## InSb (F-43m), cleavage on the (111) plane, cut between atomic planes 2.84 Å apart, with In outermost on one side and Sb on the other
r2SCAN+rVV10 on r2SCAN geometries results
remark: not checked against measurements
ideal cleavage strength (rigid separation, estimated at the opening where the r2SCAN stress peaks): 10.2 GPa